## clean (100)-oriented MgO surface, surface Mg atom (bonded to 5 O, and to O of the adsorbate; 0.1 Å above the adsorbate-free surface's top heavy atom) beside intact adsorbed EtOH, at a coverage of 0.71/nm²
r²SCAN on r²SCAN+rVV10 geometries results
net Bader charge of the magnesium atom in the ground state: 1.68 e
final-state Bader charge of Mg, including the core-hole charge: 2.29 e

## excess Mg atom in non-crystalline SiO2, charge state q = +1, lowest-energy site per supercell, averaged over supercells
r²SCAN results
remark: a learned potential made the glass
q_Bader(Mg): 1.77 e
total magnetic moment: 1 μB

## cubic GaSb (F-43m), Mg on Ga's site at the coherent twin boundary on (111), rotation twin, q = -1
r²SCAN results
magnesium Bader net charge at the nearest site to the fault plane: 1.54 e
nearest-neighbor distance of Mg on the site nearest the fault plane: 2.742 Å
net atomic charge of Mg from Bader analysis, far from the fault: 1.54 e
nearest-neighbor distance of Mg far from the fault: 2.738 Å

## cubic Cu (Fm-3m), Mg on Cu's site at the coherent twin boundary on (111)
r²SCAN results
magnesium Bader net charge at the nearest site to the fault plane: 1.59 e
nearest-neighbor distance of Mg on the site nearest the fault plane: 2.576 Å
net atomic charge of Mg from Bader analysis, far from the fault: 1.59 e
nearest-neighbor distance of Mg far from the fault: 2.575 Å
relaxation volume Ω_rel in the bulk-like region distant from the fault: 5.4 Å³

## excess Mg atom in non-crystalline Al2SiO5, +2 charge state, average over supercells
r²SCAN results
remark: a learned potential made the glass
Bader charge of magnesium (Mg) at the saddle point of the diffusion hop: 1.77 e
transition-state total magnetic moment for migration: 0 μB
Mg nearest-neighbor distance at the top of the migration barrier: 2.00 Å
E_strain(TS) of the amorphous host, migration: 4.00 eV

## Mg atom occupying an Ti site in amorphous TiN, mean across local environments, one per site
r²SCAN results
remark: a learned potential made the glass
q_Bader(Mg): 1.70 e
V_Bader(Mg): 5.0 Å³
magnetic moment of Mg: 0.0 μB
distance from Mg to its nearest neighbor: 2.05 Å

## interstitial Mg impurity in hydrogenated silicon carbonitride dielectric (amorphous SiCN:H, [H] = 39 at.%), charge state q = +1, lowest-energy site per supercell, averaged over supercells
r²SCAN results
remark: the glass is a bond-switching model; charge or spin leaves the guest in some cells
q_Bader(Mg): 1.41 e
total magnetic moment: 1 μB

## hexagonal InN (P6_3mc), Mg on In's site at the I1 stacking fault on (0001), q = -1
r²SCAN results
magnesium Bader net charge at the nearest site to the fault plane: 1.70 e
nearest-neighbor distance of Mg on the site nearest the fault plane: 2.106 Å
net atomic charge of Mg from Bader analysis, far from the fault: 1.70 e
nearest-neighbor distance of Mg far from the fault: 2.106 Å

## hexagonal Ru (P6_3/mmc), Mg on Ru's site at the top of the slip by 1/3[1-100] on (0001)
r²SCAN results
magnesium Bader net charge at the nearest site to the fault plane: 1.59 e
nearest-neighbor distance of Mg on the site nearest the fault plane: 2.658 Å
net atomic charge of Mg from Bader analysis, far from the fault: 1.60 e
nearest-neighbor distance of Mg far from the fault: 2.693 Å
relaxation volume Ω_rel in the bulk-like region distant from the fault: 2.3 Å³

## Mg adatom on free-standing graphene with a H-passivated six-atom pore (one ring missing), one H on each of the 6 rim atoms, at the relaxed adatom position
r²SCAN+rVV10 results
q_Bader(Mg): 0.13 e
Hirshfeld magnetic moment of Mg: 0.00 μB
total magnetic moment: 0 μB
r_min(Mg–H): 3.37 Å
r_min(Mg–C): 3.95 Å

## Mg atom occupying an Ta site in amorphous TaN, mean across local environments, one per site
r²SCAN results
remark: a learned potential made the glass
q_Bader(Mg): 1.69 e
V_Bader(Mg): 4.8 Å³
magnetic moment of Mg: 0.0 μB
distance from Mg to its nearest neighbor: 2.03 Å

## an extra Mg atom in amorphous InGaZnO4, charge +2, mean over cells
r²SCAN results
remark: a learned potential made the glass
Bader net charge q_B of Mg at the initial site of the migration path: 1.75 e
M_tot at the migration IS: 0 μB
shortest interatomic distance to Mg in the initial state of migration: 1.98 Å
distortion energy of the amorphous matrix in the initial state of migration: 2.77 eV